| compound | system | method | remark | relative free energy of the product complex (PC) at 25 °C, with the sum of the isolated reactants set to zero [kJ mol⁻¹] |
|---|---|---|---|---|
| the aqueous cleavage of the Si-N bond of Si(OH)3-NHSi(OH)3 (a cluster model of silicon nitride) by OH⁻ | 3 further explicit waters, etchant at 1 mol/L, associative path | ωB97M-V/C-PCM//B3LYP-D4 | this method missed its lab check | -68.7 |
| the aqueous cleavage of the Si-N bond of Si(NH2)(OH)2-N(SiH3)2 (a cluster model of silicon nitride) by H3PO4 | 3 further explicit waters, etchant at 1 mol/L, associative path | r2SCAN-D4/SMD//B3LYP-D4 | this method missed its lab check | -31.4 |
| aqueous cleavage of the B-O bond of B(OH)2-OSi(OH)3 (a cluster model of borosilicate glass) by two HF | 3 further explicit waters, etchant at 1 mol/L, its parts already together, associative path | PBE0-D3(BJ)/SMD//B3LYP-D4 | this method missed its lab check | -3.6 |
| aqueous cleavage of the Si-O bond of SiF3-OSi(CH3)3 (a cluster model of a silylated oxide or low-k film) by F⁻ | 3 further explicit waters, etchant at 1 mol/L, associative path | r2SCAN-D4/SMD//B3LYP-D4 | this method missed its lab check | -10.8 |
| aqueous wet-etch step in which two HF together break the Si-O bond of the SiO$_2$ model Si(OSiH$_3$)$_3$-OH | 3 further explicit waters, etchant at 1 mol/L, its parts already together, associative path | ωB97M-V/SMD//B3LYP-D4 | this method missed its lab check | 9.0 |
| cleavage of the Si–Ge bond by aqueous OH⁻ in the Si(OH)$_3$-GeH$_3$ cluster model of SiGe | 3 further explicit waters, etchant at 1 mol/L, associative path | ωB97M-V/C-PCM//B3LYP-D4 | this method missed its lab check | -100.9 |
| Ge-H bond cleavage in Ge(SiH$_3$)(OH)$_2$-H (SiGe cluster model) by aqueous OH⁻ | 3 further explicit waters, etchant at 1 mol/L, associative path | ωB97M-V/SMD//B3LYP-D4 | this method missed its lab check | -11.4 |
| the aqueous cleavage of the Si-O bond of Si(OH)3-OH by HF with acetic acid | 3 further explicit waters, etchant at 1 mol/L, its parts already together, associative path | LC-ωPBE-D3(BJ)/SMD//B3LYP-D4 | this method missed its lab check | -0.8 |
| NH$_3$-mediated hydrolytic cleavage of the Si–Si bond of the silicon model cluster SiH$_2$(SiH$_3$)-SiH$_3$ in water | 3 further explicit waters, etchant at 1 mol/L, associative path | ωB97M-V/C-PCM//B3LYP-D4 | this method missed its lab check | -33.3 |
| breaking of the silicon-silicon bond in SiH$_2$(OH)-Si(SiH$_3$)$_3$ (a molecular model of silicon) by the F⁻ ion in water | 3 further explicit waters, etchant at 1 mol/L, associative path | ωB97M-V/C-PCM//B3LYP-D4 | this method missed its lab check | -54.5 |
| aqueous reaction Si(OH)$_2$NH(SiH$_2$NH)$_3$ (ring cluster model of silicon nitride) + HF$_2$⁻ with Si–N cleavage at Si(OH)$_2$-NH | 3 further explicit waters, etchant at 1 mol/L, associative path | ωB97M-V/C-PCM//B3LYP-D4 | this method missed its lab check | -24.3 |
| cleavage of the Si–Ge bond by aqueous OH⁻ in the SiF$_3$-GeH$_3$ cluster model of SiGe | 3 further explicit waters, etchant at 1 mol/L, associative path | ωB97M-V/SMD//B3LYP-D4 | this method missed its lab check | -167.5 |
| Ge-Ge bond-breaking step in germanium etching by aqueous F⁻ (cluster model GeF$_3$-GeH$_3$) | 3 further explicit waters, etchant at 1 mol/L, associative path | r2SCAN-D4/SMD//B3LYP-D4 | this method missed its lab check | -20.0 |
| aqueous cleavage of the Hf-O bond of Hf(OH)3-OAl(OH)2(H2O) (a cluster model of doped or mixed HfO2) by HF2⁻ | 3 further explicit waters, etchant at 1 mol/L, a path on which the metal first binds the new group | r2SCAN-D4/SMD//B3LYP-D4 | this method missed its lab check; includes the metal's uptake of water; the metal may hold too few waters; forms with a further bridge, which can be much lower, were left out | -132.4 |
| Si-C bond scission in SiF$_3$-CH$_3$ (low-k SiCOH cluster model) by aqueous F⁻ in the presence of NH$_4$⁺ | 3 further explicit waters, etchant at 1 mol/L, its parts already together, associative path | PBE0-D3(BJ)/SMD//B3LYP-D4 | this method missed its lab check | -91.4 |
| NH$_3$-promoted Si–N hydrolysis of the silicon nitride model cluster SiF$_3$-NHSiH$_3$ in water | 3 further explicit waters, etchant at 1 mol/L, associative path | LC-ωPBE-D3(BJ)/SMD//B3LYP-D4 | this method missed its lab check | -64.6 |
| Si–N scission of a water-solvated silicon nitride cluster (Si(NH$_2$)(OH)$_2$-N(SiH$_3$)$_2$) by HF in combination with the H$_3$O⁺ cation | 3 further explicit waters, etchant at 1 mol/L, its parts already together, associative path | PBE0-D3(BJ)/SMD//B3LYP-D4 | this method missed its lab check | -75.2 |
| the aqueous cleavage of the Si-Si bond of SiH2(OH)-Si(SiH3)(GeH3)2 (a cluster model of SiGe) by HF2⁻ | 3 further explicit waters, etchant at 1 mol/L, associative path | LC-ωPBE-D3(BJ)/SMD//B3LYP-D4 | this method missed its lab check | -75.3 |
| the aqueous cleavage of the Si-N bond of Si(NHSiH3)(OSiH3)(OH)-NHSiH3 (a cluster model of silicon oxynitride) by acid hydrolysis with H3O⁺ | 3 further explicit waters, etchant at 1 mol/L, associative path | LC-ωPBE-D3(BJ)/SMD//B3LYP-D4 | this method missed its lab check | -21.4 |
| aqueous-phase Ge-O bond-breaking reaction between the HF$_2$⁻ anion and Ge(OH)$_3$-OH | 3 further explicit waters, etchant at 1 mol/L, associative path | PBE0-D3(BJ)/SMD//B3LYP-D4 | this method missed its lab check | -6.3 |
| reaction of HF with B(OH)$_2$–NHSiH$_3$ (model compound for SiBN) that cleaves the B–N linkage in aqueous solution | 3 further explicit waters, etchant at 1 mol/L, associative path | r2SCAN-D4/SMD//B3LYP-D4 | this method missed its lab check | -5.1 |
| cleavage of the Si–N bond by aqueous OH⁻ in the Si(OH)$_3$-NHSi(CH$_3$)$_3$ cluster model of SiCN | 3 further explicit waters, etchant at 1 mol/L, associative path | ωB97M-V/C-PCM//B3LYP-D4 | this method missed its lab check | -32.5 |
| H$_3$PO$_4$-assisted water attack on the H-rich nitride or polysilazane model cluster SiH(NH$_2$)$_2$-NHSiH$_3$ in the aqueous phase with rupture of the Si–N bond | 3 further explicit waters, etchant at 1 mol/L, associative path | ωB97M-V/SMD//B3LYP-D4 | this method missed its lab check | -96.2 |
| splitting of the silicon–hydrogen bond of Si(OSiH$_3$)$_3$–H (a cluster mimicking the native oxide film on silicon) by OH⁻ in water | 3 further explicit waters, etchant at 1 mol/L, associative path | DLPNO-CCSD(T)/CBS//B3LYP-D4 plus ωB97M-V/SMD solvation | this method missed its lab check | -108.1 |
| Si–O bond cleavage in Si(OH)$_3$-OGa(OH)$_2$(H$_2$O) (gallium silicate cluster model) by HF in aqueous solution | 3 further explicit waters, etchant at 1 mol/L, associative path | LC-ωPBE-D3(BJ)/SMD//B3LYP-D4 | this method missed its lab check; includes the metal's uptake of water; the metal may hold too few waters; forms with a further bridge, which can be much lower, were left out | -7.6 |
| breaking of the Ge-O bond in a cluster model of GeO$_2$, Ge(OH)$_3$-OGeH$_3$, by aqueous H$_2$O$_2$ along a pathway that preserves the latter's O-O bond | 3 further explicit waters, etchant at 1 mol/L, associative path | LC-ωPBE-D3(BJ)/SMD//B3LYP-D4 | this method missed its lab check | 45.4 |
| cleavage of the Si–Si bond in the Si cluster model Si(SiH$_3$)(OH)$_2$-SiH$_3$ by aqueous OH⁻ | 3 further explicit waters, etchant at 1 mol/L, associative path | r2SCAN-D4/SMD//B3LYP-D4 | this method missed its lab check | -120.5 |
| Si-O bond breaking by HF$_2$⁻ (aqueous, SiO_xN_y cluster model Si(NH$_2$)$_3$-OSiH$_3$) | 3 further explicit waters, etchant at 1 mol/L, associative path | ωB97M-V/C-PCM//B3LYP-D4 | this method missed its lab check | 4.2 |
| wet-etch step in which HF and H$_3$O⁺ in water jointly break the V-O bond of the V$_2$O$_5$ cluster model VO(OH)$_2$-OVO(OH)$_2$ | 3 further explicit waters, etchant at 1 mol/L, its parts already together, a path on which the metal first binds the new group | ωB97M-V/SMD//B3LYP-D4 | this method missed its lab check; includes the metal's uptake of water; the metal may hold too few waters; forms with a further bridge, which can be much lower, were left out | 19.4 |
| oxidative attack of aqueous peroxyacetic acid on the Ge–Si bond of the Ge(OSiH$_3$)$_2$(SiH$_3$)-SiH$_3$ cluster used to model SiGe below its native oxide | 3 further explicit waters, etchant at 1 mol/L, multistep oxidation | r2SCAN-D4/SMD//B3LYP-D4 | this method missed its lab check | -426.2 |
| reaction of HCl with In(OH)$_2$(H$_2$O)–AsH$_2$ (model compound for InAs) that cleaves the In–As linkage in aqueous solution | 3 further explicit waters, etchant at 1 mol/L, its parts already together, a path on which the metal first binds the new group | DLPNO-CCSD(T)/CBS//B3LYP-D4 plus ωB97M-V/SMD solvation | this method missed its lab check; includes the metal's uptake of water; the metal may hold too few waters | -18.9 |
| the aqueous cleavage of the Ge-O bond of GeF3-OSiH3 (a cluster model of SiGe's oxide) by H2O2 (keeping its O-O bond) | 3 further explicit waters, etchant at 1 mol/L, associative path | LC-ωPBE-D3(BJ)/SMD//B3LYP-D4 | this method missed its lab check | 6.1 |